Task: estimate the r2SCAN meta-GGA result for Cu on the Si site at the Pnma NiSi(010)/Ta-terminated WC-type TaN(0001) coincidence interface (solute at an Si site, 3.2 Å from the interface plane, 1.42 nm² of interface per solute atom, matching 5:19 surface unit cells, rotated 7.4°, TaN at 3.5% and -3% strain) (remark: not checked against measurements; an idealized interface, with no sites tried inside the TaN).
Answer: impurity segregation energy with respect to a substitutional lattice site in bulk NiSi (negative if bound) -0.23 eV